Calculated properties

GaSb, Zn at an interstitial site, neutral charge state, defect density 1×10²⁰ cm⁻³ by r2SCAN + T-matrix and Boltzmann transport (remark: this method missed its lab check) → suppression of the phonon thermal conductivity at room temperature 54 %, increase in thermal resistivity at room temperature 33 m K/kW
t-HfO2 (100) slab in vacuum (P42/nmc, 8 cation layers), indexed with a = 3.6 Å, b = 3.6 Å, c = 5.2 Å, (2×1) surface cell, unpassivated by r2SCAN+rVV10 (remark: not checked against measurements; it may have no barrier to the lower form; only metastable) → average bond length in cation layer 7 from the surface with the higher vacuum level 2.123 Å, average bond length in cation layer 8 from the surface with the higher vacuum level 2.121 Å
amorphous Ga-Zn oxide (Ga:Zn = 1:5), O atom (of a hydroxyl; neighbours Zn at 1.95 Å (which has 4 O), Zn at 2.00 Å (4 O); H at 0.983 Å; 0.98 Å from the defect) at interstitial H (charge +1; as a hydroxyl; nearest metals Zn at 2.4 Å, Zn at 2.6 Å, Zn at 3.1 Å, Ga at 3.1 Å and Zn at 3.1 Å) by LAK on r2SCAN geometries (remark: such values missed their lab check; a learned potential made the glass) → C_Q(¹⁷O) 6.66 MHz, η_Q 0.63
C diffusion along the Σ9 (111)/(-1-15)[1-10] asymmetric tilt grain boundary in fcc Cu by r²SCAN (remark: this method missed its lab check) → energy of substitutional C above the most favourable C configuration there 0.67 eV
amorphous phase of In-Ga-Zn-O with 1:3:6 cation stoichiometry, Zn atom (bonded to 4 O at 1.87 to 2.29 Å), quenched sample no. 5, free of defects by HSE06 on r2SCAN geometries (remark: such values missed their lab check; a learned potential made the glass) → C_Q(⁶⁷Zn) 37.0 MHz
tetragonal rutile SnO2, Co replacing Sn, charge +1, spin 1, about C2v symmetry, nucleus: Sn with 6 O at 2.03 to 2.28 Å, 3.92 Å from the atom with the most spin, mean of 2 alike by HSE (remark: the ground state is unsure; the isotropic part lacks core polarization) → principal ¹¹⁹Sn hyperfine coupling constant of smallest magnitude 32.7 MHz, principal ¹¹⁹Sn hyperfine coupling constant of intermediate magnitude 34.9 MHz, largest-magnitude principal value of the ¹¹⁹Sn hyperfine tensor 41.0 MHz
tetragonal (P42/nmc) HfO2 with Si on 6.25% of the cation sites and Ce on 6.25% of the cation sites, stress-free, one quasi-random Hf28Si2Ce2O64 cell by HSE06 on r2SCAN+rVV10 geometries (remark: the same calculation in r2SCAN+rVV10 missed its lab check; the tetragonal cell is distorted, and is tetragonal only on average) → energy relative to the polar o-phase (Pca2_1) -59.3 meV per formula unit
gas-phase ion-pair formation e⁻ + GeCl2(NMe2)2 → GeCl2(NMe2)⁻ + NMe2⁺ (rearranged) + e⁻ by ωB97M-V//ωB97X-D3(BJ) (remark: not checked against measurements) → reaction threshold energy from thermochemistry at 0 K 5.66 eV
aqueous cleavage of the Si-P bond of SiH2(OH)-PH2 (a cluster model of phosphorus-doped silicon) by water (helped by NH3), 3 extra explicit H2O, [etchant] = 1 M, associative pathway by PBE0-D3(BJ)/SMD//B3LYP-D4 (remark: this method missed its lab check; the change with temperature is unreliable) → log10 of the Eyring rate constant per bond (s⁻¹) at 80 °C and 1 M etchant 4.8
amorphous In-Ga-O with In:Ga = 1:5, Ga atom (bonded to 5 O; 3.23 Å from the defect) at an O vacancy holding one H (charge -1; as H on metal; the missing O was bonded to 1 In and 2 Ga; nearest metals Ga at 1.3 Å, Ga at 1.8 Å, In at 2.4 Å, Ga at 3.1 Å and Ga at 3.6 Å) by r²SCAN (remark: such values missed their lab check; a learned potential made the glass; the structure isn't a minimum in HSE06; it may ionize in a larger cell; metals trap two of the electrons, and in HSE06 such forms are almost never as stable as charge +1) → C_Q (e²qQ/h) of ⁷¹Ga -12.4 MHz, η_Q 0.60
hydrogenated amorphous silicon, with 10% H (modelled as H12Si108), reaction Si-Si + HBr → Si-Br + H-Si of one molecule with one Si-Si bond, at one 2.29 Å bond picked as typical, with the attacked Si bonded to 1 H and 3 Si, and the leaving Si to 4 Si at angles of 103°, 113° and 123° to the bond, with the molecule beside it, before it reacts by r2SCAN+rVV10 (remark: a learned potential made the glass) → partial charge of the attacked silicon from Bader analysis 0.35 e, net atomic charge of the leaving Si from Bader analysis -0.18 e, Bader charge of the bromine from the molecule -0.21 e, Bader charge q(H) of the transferred atom 0.12 e
ZnO, pair made of Mg replacing Zn and an O monovacancy, net magnetization 1 μB (q = +1), 0 μB (q = 0) by HISS (remark: one charge is never the lowest (negative U); the pair isn't bound at some charges; from an extrapolated curve; such barriers missed their lab check, and real ones can be far lower) → ΔE_b for electron capture, q = +1 (classical, from potential energy curves along the configuration coordinate) 0.00 eV
Sn substituted for one N atom 4.3 Å below the TiN(100) surface by rev-vdW-DF2 (remark: this method missed its lab check on pure metals) → substitution energy (Sn taken from solid α-Sn, N returned to gaseous NH3 minus 3/2 H2) 10.87 eV
interstitial C near the polar-face SiO2/4H-SiC interfaces, model 3, 1.3 Å into a-SiO2 from interface 1 (Si-face 4H-SiC(0001)/SiO2), coordinated by 1 O and 1 Si in charge state +2, by 1 O and 2 Si in charge state -2 by HSE (remark: one site in one model; this method missed its lab check) → C-13 A_iso for the atom with the most unpaired spin in the -1 charge state 62.8 MHz
(0001)-oriented α-Al2O3 with its surface hydroxylated to 15.3 bridging OH per nm², intact adsorbed Ti(OMe)4, adsorbed at an areal density of 0.73/nm² by r2SCAN on r2SCAN+rVV10 geometries → ΔE_vac relative to the adsorbate-free surface -0.19 eV
gaseous Ru(C4H6), name: (butadiene)ruthenium by binary-encounter-Bethe (BEB) theory on G0W0 levels//ωB97X-D3(BJ) (remark: not checked against measurements) → total electron-impact ionization cross section Q_ion(50 eV) 19.7 Å², total electron-impact ionization cross section Q_ion(70 eV) 20.2 Å², total electron-impact ionization cross section Q_ion(100 eV) 19.3 Å², total electron-impact ionization cross section Q_ion(200 eV) 15.1 Å², total electron-impact ionization cross section Q_ion(500 eV) 8.81 Å², total electron-impact ionization cross section Q_ion(1000 eV) 5.32 Å²
BCl3 + bare diamond(100)-(2×1) symmetric-dimer system, molecular adsorbate, areal density 0.99 nm⁻² by ωB97M-V//r2SCAN+rVV10 (remark: the same calculation in r2SCAN+rVV10 missed its lab check; at best metastable, as a reacted form is lower in r2SCAN+rVV10) → adsorbate binding energy E_b (more negative = stronger binding) -0.52 eV
interstitial oxygen in amorphous Ga2O3, at a site where it rests at charge 0 as a peroxide ion, with O bonded to Ga at 1.93 Å, Ga at 1.95 Å, and O bonded to Ga at 1.93 Å, Fermi level at the conduction band minimum, against ½O2 by r²SCAN (remark: a learned potential made the glass; not checked against measurements, and a related check on crystals missed; one site in one model; includes a lasting rearrangement of the glass) → defect formation energy, q = -2 -1.82 eV
F-43m AlSb with [Zn_Al] = 1.1×10²¹ cm⁻³ (6.25% of Al sites), ordered doping with neutral centers, lattice parameters constrained to undoped r2SCAN+rVV10 values, excluding spin-orbit coupling by LAK on r2SCAN geometries (remark: not checked against measurements) → M_rms·V_cell for dopant scattering of holes (q = 0.72 Å⁻¹, states 0.22 eV from E_v) 92 eV Å³
reaction Rh(Me-amd)(CO)2* → Rh(Me-amd)(CO)* + CO* on Rh(111) precovered with 5.1 C2H5 per nm², 1.57 nm² cell, Me-amd: N,N'-dimethylacetamidinate by rev-vdW-DF2 → r(Rh···O) of the scissile bond in the transition structure 2.51 Å, modulus of the imaginary harmonic frequency of the transition structure on a rigid slab 119 cm^-1, Bader charge on the adsorbate in the transition state (net) -0.42 e, ZPE correction to the forward barrier -0.04 eV
gaseous C2F5I, name: pentafluoroiodoethane by G0W0@ωB97X-D3(BJ)//ωB97X-D3(BJ) (remark: not checked against measurements) → ionisation energy of occupied level 10, counted from the highest, degenerate levels grouped 21.1 eV, ionisation energy of occupied level 11, counted from the highest, degenerate levels grouped 21.3 eV, ionisation energy of occupied level 12, counted from the highest, degenerate levels grouped 22.7 eV, ionisation energy of occupied level 13, counted from the highest, degenerate levels grouped 23.6 eV, ionisation energy of occupied level 14, counted from the highest, degenerate levels grouped 26.0 eV, ionisation energy of occupied level 15, counted from the highest, degenerate levels grouped 38.9 eV
Ir(111)-(2×2) with 0.25 ML of O in fcc sites, Si atom (bonded to 2 Cl, and to O and Ir of the surface) of intact adsorbed SiCl2, adsorbed at an areal density of 0.98/nm² by PBEsol ΔSCF on r2SCAN+rVV10 geometries (remark: not checked against measurements; a bond of the surface opens) → XPS chemical shift of Si 2p3/2 vs. Si bonded to 2 Cl in SiCl2(g) (adsorbate-free surface work function added) -2.82 eV
F interstitial in amorphous In-Ga-Zn-O (In:Ga:Zn = 1:4:1), mean over 3 sites with 2 Ga around the defect's anion, Fermi level at the conduction band minimum, against ½F2 by HSE (remark: a learned potential made the glass; not checked against measurements) → defect formation energy, q = -1 -3.28 eV
reduced-density amorphous InGaZnO4 (ρ = 5.53 g cm⁻³), O atom (bonded to 1 In, 1 Ga and 1 Zn; 2.93 Å from the defect) at an O vacancy with one H 3.2 Å away (charge -1; as H on metal; the missing O was bonded to 3 In and 1 Ga; the metals nearest to the vacant site are Zn at 1.4 Å, In at 1.8 Å, In at 2.3 Å, Ga at 3.0 Å and Ga at 3.5 Å) by HSE06 on r2SCAN geometries (remark: such values missed their lab check; a learned potential made the glass; metals trap two of the electrons, and in HSE06 such forms are almost never as stable as charge +1; includes a lasting rearrangement of the glass) → C_Q(¹⁷O) 4.77 MHz